compound; symmetry; system; theory; remark; result
Rh₄Pd(0 0 1) slab; Immm, no. 71; 13.5 Å thin film; PBEsol; -; DOS near EF (about ±0.2 eV) 1.649 states/eV per atom
HfCu₂(10-11) slab; P6/mmm, no. 191; 20.1 Å thin film; HSEsol; -; DOS near EF (about ±0.2 eV) 0.444 states/eV per atom
Sc₂Te; -; slab cut parallel to the (100) plane, ≈8 Å thick, Sc → In substitution at the outermost Sc sites; PBEsol; -; DOS near EF (about ±0.2 eV) 0.962 states/eV per atom
RuCo2Ag; P3m1; (11-20) surface, 3.9 Å film; HSE06; -; "DOS near EF (about ±0.2 eV) 0.240 states/eV per atom; spin polarization near the Fermi level 18.67 %; largest local spin magnetic moment μ_spin 2.292 μ_B"
Pt₃Ni₅(11-20) slab; R3m, no. 160; 6.6 Å thin film; r2SCAN; -; "DOS near EF (about ±0.2 eV) 0.879 states/eV per atom; spin polarization near the Fermi level -56.61 %; largest local spin magnetic moment μ_spin 1.200 μ_B"
NiAl4; I4/mmm; (110) surface, 7.8 Å film; SOGGA; doubtful; DOS near EF (about ±0.2 eV) 0.567 states/eV per atom
Zr₂Zn₃(1 0 0) slab; Fdd2, no. 43; 9.3 Å thin film; PBEsol; -; DOS near EF (about ±0.2 eV) 1.244 states/eV per atom
Ta2W3; P4/mmm; (110) surface, 9.0 Å film; PBEsol; -; DOS near EF (about ±0.2 eV) 0.714 states/eV per atom